Computed values

HISS run on GaAs, Ir at an interstitial site, total magnetization (μB): 1 for q = 0, 0 for q = -1 (remark: other motions may carry the capture; the carrier changes its orbital on the way; such barriers missed their lab check, and real ones can be far lower) finished: Marcus hole-capture barrier, q = -1 = 1.07 eV
r2SCAN+rVV10 run on calcium and silicon co-doped AlN, hexagonal BN-like polymorph with planarity enforced, 8.33% and 8.33% of cation sites respectively, lattice-matched in plane to wurtzite (0001), biaxially strained by -2%, one SQS supercell (Al40Ca4Si4N48) (remark: not checked against measurements) finished: total energy difference with respect to the wurtzite-phase film = 631.2 meV per formula unit